## AlIrO3 (space group #14)
r²SCAN results
formation enthalpy: -1.98 eV atom⁻¹

## ZrTi2Ni3As (space group #129)
r²SCAN results
formation enthalpy: -0.58 eV atom⁻¹

## Zr2S5 (space group #11)
r2SCAN+rVV10 results
formation enthalpy: -1.59 eV atom⁻¹

## CsBi11Fe12MoO38 (space group #44)
r2SCAN+rVV10 results
formation enthalpy: -1.48 eV atom⁻¹

## WGe2 (space group I4/mmm), no spin
r²SCAN results
formation enthalpy: 0.13 eV atom⁻¹

## NbV2C (space group #63)
r²SCAN results
formation enthalpy: -0.42 eV atom⁻¹

## Al2B (space group #164)
r²SCAN results
formation enthalpy: 0.02 eV atom⁻¹

## NaCl-type LaO, non-spin-polarized
r²SCAN results
formation enthalpy: -3.06 eV atom⁻¹

## NaGaH4 (space group #63)
r2SCANh results
formation enthalpy: -0.17 eV atom⁻¹

## ZrTaCo2 (space group #11)
PBEsol results
formation enthalpy: -0.31 eV atom⁻¹

## TaSn (space group #191)
r²SCAN results
formation enthalpy: 0.02 eV atom⁻¹

## Ag3NiNbO5 (space group #2)
r2SCAN+U results
formation enthalpy: -1.40 eV atom⁻¹